Simulation summary

| compound | case | functional | remark | result |
|---|---|---|---|---|
| Ru(0001) (clean surface) | Mo atom (in Cl2Mo; bonded to 2 Cl, and to 4 Ru of the surface) of the adsorbed product of the step MoCl3* → MoCl2* + Cl* (earlier: MoCl5 dissociates at its bond to Cl, then the fragment gives Cl to the face), coverage 0.99 per nm² | RPBE ΔSCF on r2SCAN+rVV10 geometries | not checked against measurements; the product may have lower forms; less sure for a transition metal in a compound | core-level Mo 3d5/2 binding-energy shift (relative to Mo bonded to 6 C in gaseous hexacarbonylmolybdenum, after adding the adsorbate-free surface's work function) -1.81 eV |
| α-cristobalite SiO₂ (101) with silanol number αOH = 4.9 nm⁻² (single silanols) | Mo atom (in Cl2H2MoO2; bonded to 2 O and 2 Cl, and to O of the surface) of the adsorbed product of the step O-MoCl3(OH)* + H2O → O-MoCl2(OH)2* + HCl (earlier: MoCl5 binds at O-H and loses Cl as HCl, then H2O replaces the grafted group's Cl with OH, releasing HCl), coverage 0.61 per nm² | r2SCAN ΔSCF on r2SCAN+rVV10 geometries | not checked against measurements; the product may have lower forms; about the mean of a spin-split line; functionals disagree widely; less sure for a transition metal in a compound | core-level Mo 3d5/2 binding-energy shift (relative to Mo bonded to 6 C in gaseous hexacarbonylmolybdenum) 3.63 eV; initial-state part of the Mo 3d5/2 shift (relative to Mo bonded to 6 C in gaseous hexacarbonylmolybdenum) 3.88 eV; final-state (screening) part of the Mo 3d5/2 shift (relative to Mo bonded to 6 C in gaseous hexacarbonylmolybdenum) -0.25 eV |